Calculated properties

We ran DFT-PBEsol on BaSrAlTaO6 [F-43m] and found that its mean atomic volume is 12.2 Å³ per atom.

When Ti6ZnTe2 [P-62m] is calculated with PET-OMAD-S (machine-learned potential), the minimum optical phonon frequency ω_min at the Γ point (imaginary modes negative) is 104.4 cm^-1.

When NaLiO2 [P63/mmc] is calculated with DFT-r2SCAN (remark: doubtful: two programs disagree under PBEsol), the birefringence Δn (ne − no) is 0.148.

When Li3SbS4 [P-43m] (+1% biaxial strain in the (001) plane) is calculated with SCAN+rVV10, the calculated direct band gap is 1.538 eV.